crystal & symmetry & system & theory & remark & result \\
\hline
alpha-quartz SiO₂ & - & C_O-Kᵢ, charge +1, spin 1, about C1 symmetry, nucleus: O with 2 Si at 1.61 to 1.62 Å, 2.77 Å from the atom with the most spin & DD-PBE0 on HSE06 geometries & - & ¹⁷O A_iso -2.60 MHz; anisotropic part b of the ¹⁷O hyperfine interaction (A∥ = a_iso + 2b) -2.33 MHz; ¹⁷O CQ -5.32 MHz; Voronoi spin population of the atom 0.029 electrons \\
zircon-type HfSiO₄ & - & Al_Si-P_Si, charge +1, spin 1/2, about Cs symmetry, nucleus: O with 1 Al at 1.81 Å and 2 Hf at 2.20 to 2.33 Å, with the most spin & DD-PBE0 on HSE06 geometries & - & ¹⁷O A_iso -49.3 MHz; anisotropic part b of the ¹⁷O hyperfine interaction (A∥ = a_iso + 2b) -128 MHz; ¹⁷O CQ -14.8 MHz; Voronoi spin population of the atom 0.861 electrons \\
bixbyite In₂O₃ & - & Mo_In-N_O, charge +1, spin 1/2, on the In site with 6 O at a mean 2.19 Å, about C1 symmetry, nucleus: O with 1 Mo at 2.00 Å and 3 In at 2.27 Å, 2.0 Å from the atom with the most spin & HSE & - & ¹⁷O A_iso -2.63 MHz; anisotropic part b of the ¹⁷O hyperfine interaction (A∥ = a_iso + 2b) -6.09 MHz; ¹⁷O CQ 2.08 MHz; asymmetry parameter η 0.51; Voronoi spin population of the atom 0.047 electrons; net p-electron spin within the atom's projector augmented-wave sphere 0.020 electrons \\
cubic Y₂O₃ & Ia3̄ & Fe_Y, charge -2, spin 3/2, on the Y site with 6 O at a mean 2.28 Å, about C1 symmetry, nucleus: O with 3 Y at 2.17 to 2.23 Å, 2.84 Å from the atom with the most spin & DD-PBE0 on HSE06 geometries & - & ¹⁷O A_iso -2.09 MHz; anisotropic part b of the ¹⁷O hyperfine interaction (A∥ = a_iso + 2b) -1.25 MHz; ¹⁷O CQ -0.83 MHz; Voronoi spin population of the atom 0.013 electrons \\
HfZrO4 & Pc & W on Hf's site next to a vacancy of Zr, polar orthorhombic phase, Hf and Zr in alternate (001) planes, charge -1, spin 1/2, about C1 symmetry, nucleus: O with 1 Hf at 2.12 Å, 1 Zr at 2.13 Å and 1 O at 2.22 Å, with the most spin & r2SCAN on HSE06 geometries & this charge is never the stable one; in a test radical the isotropic part was over 25% off the all-electron value & ¹⁷O A_iso -93.0 MHz; anisotropic part b of the ¹⁷O hyperfine interaction (A∥ = a_iso + 2b) -119 MHz \\
alpha-Al₂O₃ & R3̄c & C_Al-Mg_Al, charge +3, spin 3/2, about C1 symmetry, nucleus: O with 3 Al at 1.88 to 2.02 Å, with the most spin & HSE & the ground state is unsure & ¹⁷O A_iso -18.6 MHz; anisotropic part b of the ¹⁷O hyperfine interaction (A∥ = a_iso + 2b) -39.6 MHz; ¹⁷O CQ -12.0 MHz; asymmetry parameter η 0.17; Voronoi spin population of the atom 0.776 electrons; net s-electron spin within the atom's projector augmented-wave sphere 0.013 electrons \\
monoclinic ZrO₂ & P2₁/c & Ge_Zr-Ti_Zr, charge +1, spin 1/2, about C1 symmetry, nucleus: O with 1 Ti at 1.91 Å and 2 Zr at 2.11 to 2.14 Å, 2.57 Å from the atom with the most spin & r2SCAN on HSE06 geometries & a lower, rearranged state exists; in a test radical the isotropic part was over 25% off the all-electron value & ¹⁷O A_iso -4.84 MHz; anisotropic part b of the ¹⁷O hyperfine interaction (A∥ = a_iso + 2b) -3.80 MHz \\
hexagonal La₂O₃ & P3̄m1 & F_O-Sr_La, charge +1, spin 1/2, on the O site with 6 La at a mean 2.73 Å, about C1 symmetry, nucleus: O with 4 La at 2.36 to 2.52 Å, 2.98 Å from the atom with the most spin & HSE & a lower, rearranged state exists & ¹⁷O A_iso -6.06 MHz; anisotropic part b of the ¹⁷O hyperfine interaction (A∥ = a_iso + 2b) -8.58 MHz; ¹⁷O CQ -1.44 MHz; asymmetry parameter η 0.36; Voronoi spin population of the atom 0.048 electrons; net s-electron spin within the atom's projector augmented-wave sphere 0.001 electrons \\
α-quartz GeO₂ & - & Al_Ge-Si_Ge, charge 0, spin 1/2, about C1 symmetry, nucleus: O with 1 Si at 1.60 Å and 1 Al at 1.70 Å, 2.72 Å from the atom with the most spin & PBEsol on HSE06 geometries & HSE06, which gave the structure, may spread the hole too far & ¹⁷O A_iso -2.10 MHz; anisotropic part b of the ¹⁷O hyperfine interaction (A∥ = a_iso + 2b) -14.6 MHz; ¹⁷O CQ -3.20 MHz; Voronoi spin population of the atom 0.094 electrons \\
MgO & Fm3̄m & Cr_Mg, charge +2, spin 1, about C2h symmetry, nucleus: O with 1 Cr at 1.92 Å and 5 Mg at 2.14 to 2.35 Å, 1.92 Å from the atom with the most spin, mean of 4 alike & PBEsol on HSE06 geometries & - & ¹⁷O A_iso 0.84 MHz; anisotropic part b of the ¹⁷O hyperfine interaction (A∥ = a_iso + 2b) -3.93 MHz; ¹⁷O CQ -2.28 MHz; Voronoi spin population of the atom 0.004 electrons \\
monoclinic HfO2 & P21/c & S on O's site next to Sr on Hf's site, charge -1, spin 1/2, on the O site with 3 Hf at a mean 2.08 Å, about C1 symmetry, nucleus: O with 3 Hf at 2.06 to 2.25 Å and 1 S at 2.33 Å, 2.33 Å from the atom with the most spin & DD-PBE0 on HSE06 geometries & this charge is never the stable one & ¹⁷O A_iso -56.3 MHz; anisotropic part b of the ¹⁷O hyperfine interaction (A∥ = a_iso + 2b) -47.2 MHz; ¹⁷O CQ -3.07 MHz; Voronoi spin population of the atom 0.280 electrons \\
rutile SnO2 & P42/mnm & W on Sn's site, charge +1, spin 1/2, about D2h symmetry, nucleus: O with 3 Sn at 2.05 to 2.06 Å, 4.98 Å from the atom with the most spin, mean of 4 alike & r2SCAN on HSE06 geometries & sensitive to the k-mesh; rough, as it's sensitive to the k-mesh; in a test radical the isotropic part was over 25% off the all-electron value & ¹⁷O A_iso -1.47 MHz; anisotropic part b of the ¹⁷O hyperfine interaction (A∥ = a_iso + 2b) -0.68 MHz \\